Simulation summary

Task: estimate the r²SCAN result for a niobium-for-indium substitution in indium(III) phosphide (charge +2).
Answer: mean Bader charge per atom for 4 P atoms lying 2.4 Å from the defect center -0.93 e and mean Bader charge per atom for 12 In atoms lying 4.2 Å from the defect center 0.83 e

Q: What does r²SCAN on r²SCAN+rVV10 geometries give for a P atom (bonded to 3 Cl, and to Ru of the surface) of intact adsorbed PCl3 on ruthenium (0001) bearing a complete H adlayer in the fcc positions (coverage 0.99 per nm²)?
A: The ground-state Bader charge of P is 1.71 e, the Bader charge on core-ionised P, counting the hole's positive charge is 0.73 e and the change in adsorbate Bader electron population from the ground state to the core-hole state (overestimates electron transfer) is 1.04.